## bare (111) face of Cu₂O, surface Cu atom (bonded to 2 O; 0.7 Å below the adsorbate-free surface's top heavy atom) beside reacted GaMe3 (split into C2H6Ga (on O) and CH3O (with O from the slab, with no bond to the surface)), coverage 0.81 per nm²
r2SCAN ΔSCF on r2SCAN+rVV10 geometries results
remark: its lab check passed, but had no case like this; another termination may be more stable; the surface is metastable, as it has a lower form; includes a rearrangement of the slab; other products may be lower; less sure for a transition metal in a compound
Cu 2p3/2 binding energy shift relative to the substrate peak: 0.23 eV
Cu 2p3/2 BE shift from the substrate line (initial-state part only): 0.15 eV
final-state contribution to the Cu 2p3/2 core-level shift relative to the substrate peak: 0.08 eV